Task: estimate the r2SCAN with HSE06 band edges result for an O vacancy (VO) in Hf2ON2 [I4/mmm, No. 139] (remark: further charges may be stable).
Answer: number of unpaired electrons in the +1 charge state 1 and number of unpaired electrons in the 0 charge state 0.00

Task: estimate the r2SCAN+rVV10 with HSE06 band edges result for P on the Si site (PSi) in BeCu2SiTe4 [I-42m, No. 121].
Answer: number of unpaired electrons in the +1 charge state 0.00, number of unpaired electrons in the 0 charge state 1 and number of unpaired electrons in the -1 charge state 0.00

Q: What does r2SCAN with HSE06 band edges give for C on N's site in orthorhombic ZnGeN2 [Pna21] (site 4a at 0.1 0.14 0.39)?
A: The number of unpaired electrons in the +3 charge state is 0.00, the number of unpaired electrons in the +1 charge state is 0.00, the number of unpaired electrons in the 0 charge state is 1 and the number of unpaired electrons in the -1 charge state is 0.00.

Task: estimate the r2SCAN+rVV10 with HSE06 band edges result for a Cu-on-Al antisite defect (CuAl) in Al2CuAgTe4 [I-42m, No. 121] (remark: further charges may be stable).
Answer: number of unpaired electrons in the -1 charge state 1 and number of unpaired electrons in the -2 charge state 0.00